Simulation summary

formula, space group, case, method, result
Zn2Pt3O8, "C2/m, No. 12", temperature: 300, Boltzmann equation in r2SCAN, "worst-direction phonon thermal conductivity kph at 300 K (Boltzmann transport, r2SCAN) 8.72 W/m-K; average frequency-normalised phonon linewidth at 300 K (Boltzmann transport, r2SCAN) 0.76 %; off-diagonal fraction κOD/κL at 300 K (BTE, r2SCAN) 0.53 %"
Cs2NaAs3O9, "P213, No. 198", temperature: 300, Boltzmann equation in r2SCAN, "worst-direction phonon thermal conductivity kph at 300 K (Boltzmann transport, r2SCAN) 0.38 W/m-K; κL anisotropy (max/min) at 300 K from the r²SCAN phonon BTE 1.00; average frequency-normalised phonon linewidth at 300 K (Boltzmann transport, r2SCAN) 7.20 %; off-diagonal fraction κOD/κL at 300 K (BTE, r2SCAN) 62.00 %"